First-principles data

1. interstitial H near the interface of HfO2 on Si(001), 0.8 Å into the amorphous HfO2 from interface 2, the lower (001) face of Si against HfO2, bonded to 1 O at charge +1, bonded to 2 Hf at charge -1: HSE06 (remark: one site in one model) integrated spin density in charge state +1 0.00 μB, minimum bond length at the H atom (H–O bond), charge state +1 0.961 Å, atomic charge of H in the intrinsic atomic orbital basis, charge state +1 0.40 e
2. NH<sub>3</sub>-promoted aqueous-phase hydrolysis of the Si-Ge linkage in the Si(OH)<sub>3</sub>-GeH<sub>3</sub> cluster representing SiGe, plus 3 explicit H2O, etchant conc. 1 M, proceeding associatively on a path other than the lowest found: PBE0-D3(BJ)/SMD//B3LYP-D4 (remark: this method missed its lab check; ωB97M-V's barriers for Ge and SiGe are far above those from measured etch rates) maximum Gibbs energy rise from the reactants or any minimum to a later transition state at 25 °C 59.2 kJ/mol
3. reaction Rh(EtCp)(chd)* → Rh(chd)* + (EtCp)* on Rh(111) precovered with 5.7 NH per nm², 1.57 nm² cell, chd: 1,3-cyclohexadiene: optB88-vdW//rev-vdW-DF2 (remark: the same calculation in rev-vdW-DF2 missed its lab check on clean surfaces' barriers; the clean surface's value is doubtful; DFT didn't follow the whole path; it binds differently on the clean surface) change in transition-state energy from the clean surface, with both energies relative to the gas 1.79 eV
4. α-cristobalite SiO2(101) with 4.9 single silanols per nm², band of the Si-O stretch of OH bonded to Si (mixed with the bend of OH bonded to Si; motion of the slab's own bonds; the lower in wavenumber of 2 such; 2 modes per cell) at the reacting site after the step O-Hf(C5H5)(OH)2* + H2O → O-Hf(OH)3* + CpH (earlier: HfCp(NMe2)3 binds at O-H and loses NMe2 as HNMe2, then H2O replaces the grafted group's NMe2 with OH, releasing HNMe2 (twice)), 1.6 nm² cell: r2SCAN+rVV10 (remark: such values missed their lab check in r2SCAN+rVV10; the product may have lower forms) ω<sub>harm</sub> (lowest mode of the band) 904 1/cm, ω<sub>harm</sub> (highest mode of the band) 912 1/cm
5. polar orthorhombic (Pca21) HfO<sub>2</sub> with Al on 12.5% of the cation sites and compensating vacancies on 3.12% of the O sites, -2% biaxially strained (111) film, disorder represented by a single Hf<sub>28</sub>Al<sub>4</sub>O<sub>62</sub> SQS, concerted polarization flip, polar and spacer layers exchanging roles: r2SCAN+rVV10 (remark: not checked against measurements; a more distorted form of the stress-free polar phase is lower) energy difference between the reversed and initial states at fixed dopant positions -21.1 meV per formula unit, spontaneous polarisation along c, taken as half the switched charge 38.2 μC cm⁻², spontaneous polarization P<sub>s</sub> perpendicular to the film plane 22.8 μC cm⁻²
6. wurtzite AlN in P63mc, Be on Al's site, charge 0, spin 1/2, about C3v symmetry, nucleus: Al with 4 N at 1.87 to 1.90 Å, 1.89 Å from the atom with the most spin, mean of 3 alike: DD-PBE0 on HSE06 geometries e²qQ/h of ²⁷Al 4.95 MHz, atomic spin population (Voronoi partitioning) -0.002 electrons
7. amorphous indium gallium zinc oxide with an atomic ratio of In:Ga:Zn = 1:2:1, O atom (neighbours Ga at 1.81 Å (which has 4 O), In at 2.01 Å (5 O), Zn at 2.48 Å (5 O)), quenched, defect-free, sample ID 6: LAK ΔSCF on r2SCAN geometries (remark: not checked against measurements; a learned potential made the glass) XPS chemical shift ΔE<sub>b</sub> of the O 1s level relative to its mean in the defect-free film -0.61 eV
8. regular Hf atom (as a self-trapping site) near the interface of La-doped HfO2/SiO2 on Si(001), in amorphous HfO<sub>2</sub>, 0.7 Å from the first SiO<sub>2</sub>/HfO<sub>2</sub> interface (interface 2), site coordinated by 5 O: r2SCAN (remark: one site in one model; shallow levels aren't counted) charge state stable for all Fermi levels in the Si band gap 0.00 e
9. hydroxylated α-Al2O3(0001), with 15.3 bridging OH per nm², band of the O-H stretch of hydrogen-bonded OH bonded to two Al (mixed with the O-H stretch of weakly hydrogen-bonded OH bonded to two Al; one mode per cell) at the reacting site after the step O-H* + SiH2Cl2 → O-SiH2Cl* + HCl, 1.4 nm² cell: rev-vdW-DF2 (remark: not checked against measurements; the product may have lower forms) integrated IR absorption intensity per cell, polarised along the surface normal 42 km/mol
10. wurtzite GaN with Li on 8.33% of the cation sites and Zr on 16.7% of the cation sites, stress-free, one quasi-random Ga36Zr8Li4N48 cell, uniform polarization reversal through the layered hexagonal structure: PBEsol (remark: the same calculation in r2SCAN+rVV10 missed its lab check; real films switch at far lower fields) forward intrinsic coercive field (maximum-slope estimate from the switching path) 20.8 MV/cm, intrinsic coercive field from the maximum slope of the switching path, backward 22.6 MV/cm
11. amorphous indium gallium zinc oxide with an atomic ratio of In:Ga:Zn = 1:1:2, O atom (bonded to 2 Ga and 1 Zn; 3.01 Å from the defect) at an O vacancy holding one H (charge +1; as H on metal; the missing O was bonded to 1 In and 2 Zn; nearest metals Zn at 1.9 Å, Zn at 1.9 Å, In at 2.8 Å, Ga at 3.2 Å and Ga at 3.4 Å): r2SCAN (remark: not checked against measurements; a learned potential made the glass; without the cell's charged background, about 0.2 eV higher per unit of positive charge; with the core hole its sign may differ) O 1s BE shift (initial state only) vs. mean O BE of the defect-free film 0.49 eV, O 1s BE shift (initial state only, same atom, defective minus pristine) 0.07 eV
12. third saddle point along the reaction coordinate for Hf–O cleavage by HF<sub>2</sub>⁻ in water (HfO<sub>2</sub> modeled as a Hf(OH)<sub>3</sub>-OHf(OH)<sub>3</sub> cluster), 2 further explicit waters, etchant at 1 mol/L, a path on which the metal first binds the new group; at this point: Hf-F forms: B3LYP-D4/C-PCM imaginary frequency magnitude 81 1/cm